DFT results

When In8P5Sb3 [Pm, no. 6] is calculated with HSE06, the theoretical energy separation between the highest filled and lowest empty states is 0.054 eV.

We ran PBEsol on Y3BiTe2 [C2/m, no. 12] (remark: doubtful: it relaxed to a cell whose proportions differ from the given one's by over 8%) and found that its lowest Γ-point phonon frequency excluding acoustic modes (imaginary reported as negative) is 39.61 1/cm.

In experiments on HgO (Pnma), the formation enthalpy is -21.71 kcal/mol, or -0.4707 eV/atom (montroydite, red form). We ran mBEEF on montroydite (mercury oxide) [Pnma, no. 62] (remark: doubtful: it includes the strain energy of another functional's geometry) and found that its heat of formation is -0.35 eV atom⁻¹.

We ran LDA on a Ge atom occupying an Al lattice site (site 2 of 2) in In3GaAl2As6 [Pm, no. 6] (1 in 4) (remark: doubtful: it includes the strain energy of another functional's geometry) and found that its substitution energy E_sub is 1.54 eV.

When neutral Sn on the Mg site (next to 1 Ga, 10 Mg and 1 Sn) in Mg14GaSn [P-6m2, no. 187] (32-atom cell) is calculated with r²SCAN, the density of states N(E) averaged over approximately E_F ± 0.4 eV is 0.385 states/eV per atom.

We ran r²SCAN on a (110) slab of Ti2NbSb (about 10 Å thick (on the ordered crystal's own axes), with Bi for the outermost Sb) and found that its density of states N(E) averaged over approximately E_F ± 0.2 eV is 0.837 states/eV per atom.

We ran r²SCAN on Ca2N2I(010) [C2/c, no. 15] (6.1 Å film) and found that its γ_surf is 0.53 J/m^2.

We ran PBEsol on the (100) surface of Fe2ZrSi2 [I4/mmm] (7.6 Å film) and found that its density of states N(E) averaged over approximately E_F ± 0.2 eV is 0.871 states/eV per atom, its spin polarization around the Fermi energy is -34.07 % and its maximum local spin moment is 1.440 μ_B.

When TaW3Mo8(001) [Immm, no. 71] (9.4 Å film) is calculated with r²SCAN, the density of states N(E) averaged over approximately E_F ± 0.2 eV is 0.910 states/eV per atom.

When K5LiSbAs [R3m] is calculated with HSE03, the mixing energy relative to K5LiSb2 and K5LiAs2 in the R-3m structure is 3.209 meV/atom.

We ran LAK on Sc4Zr2Al2SiC [I4/mmm, no. 139] and found that its density of states N(E) averaged over approximately E_F ± 0.4 eV is 0.412 states/eV per atom.

When Pb5S2SeTe2 [Imm2, no. 44] is calculated with r²SCAN, the reciprocal of the direction-averaged inverse hole effective mass is 0.136 mₑ.